We ran one-shot HSE06 on r2SCAN+rVV10 orbitals and geometries on an unsupported (101) nanosheet comprising 8 cationic layers of orthorhombic Pca21-ZrO₂ (polar c axis, 37 Å² surface cell with 2 H₂O adsorbed per face and 1 H⁺ moved from the P+ face to the P− face) (remark: not checked against measurements) and found that its specific surface energy (mean of both faces, relative to the crystal and free H2O at 0 K) is 0.2 J/m^2, its E − E_ref (ref.: bulk monoclinic P21/c with isolated H₂O at 0 K) is 129.1 meV per cation, its ΔE_bulk of the parent phase relative to the m-phase (P21/c) is 62.4 meV per cation and its H₂O uptake energy per cell with respect to the clean slab (negative values favor uptake) is -7.172 eV.
When a freestanding (011)-oriented monoclinic Hf₀.₅Zr₀.₅O₂ (P21/c) thin film with a thickness of 4 cation layers (interleaved Hf and Zr atomic planes, adsorbate-free) is calculated with one-shot HSE06 on r2SCAN+rVV10 orbitals and geometries (remark: not checked against measurements), the specific surface energy (mean of both faces) is 1.5 J/m^2 and the ΔE_tot w.r.t. the bulk P21/c phase is 866.3 meV per cation.
We ran HSE06 on r2SCAN+rVV10 geometries on an unsupported (110) nanosheet comprising 8 cationic layers of orthorhombic Pca21-HfO₂ (bulk P ∥ c, clean slab) (remark: not checked against measurements) and found that its specific surface energy (mean of both faces) is 1.7 J/m^2, its ΔE_tot w.r.t. the bulk P21/c phase is 546.4 meV per cation, its ΔE_bulk of the parent phase relative to the m-phase (P21/c) is 72.4 meV per cation and its magnitude of the vacuum-level offset between the two faces is 0.00 eV.